Compound, Symmetry, System, Method, Result
Ti2Ag, I4/mmm, "Hf substituting for Ag, 1 in 9", DFT-r2SCAN, substitution energy 1.00 eV
TiTaC2, "P4mm, No. 99", "Ta-site W (W_Ta) (site 1 of 3), 1 out of 12", HSE12s, electronic DOS in a window of about ±0.4 eV centered on the Fermi energy 0.216 states/eV per atom
Hf4SiP, "P4/mcc, No. 124", -, DFT-r2SCAN, formation enthalpy -0.93 eV per atom
(001)-oriented MoSi2 surface, "Pnma, No. 62", 12.5 Å thick, BLYP, electronic DOS in a window of about ±0.2 eV centered on the Fermi energy 0.218 states/eV per atom